DFT results

surface obtained by adding 7.9 O atoms per nm² to bare Ru(0001), recoil ejection of O from the surface, individual trajectory of oxygen recoiling perpendicularly outward from the very top of the slab, initial kinetic energy 5.819 eV, 3 O–Ru bonds to the surface, 0 K, 0.76 nm² cell; r²SCAN molecular dynamics; rise of the O (at 6.74 fs) 0.53 Å; rise of the O (at 15.64 fs) 1.05 Å; rise of the O (at 29.13 fs) 1.58 Å; rise of the O (at 43.7 fs) 2.00 Å; rise of the O (at 67.7 fs) 2.55 Å